Calculations on [Ru(HO2)(H2O)5]²⁺ in aqueous solution (octahedral, doublet, ligand bound by 1 O, protonated at O; ligand, in any protonation state: peroxide) with ωB97M-V/SMD//B3LYP-D4 with no outer waters yield a Wiberg bond index between Ru and the ligand O atom of 0.84, a lowest Ru–OH2 Wiberg bond index of 0.28 and a largest Ru–water Wiberg bond order of 0.36.